Compound & Space group & Functional & Result \\
\hline
monoclinic ScOF & P21/c & vdW-DF3-opt2 & net moment 0.00 μB per atom \\
RbLaMo2O8 & #126 & hybrid DFT (HSE06) & calculated band gap 5.31 eV \\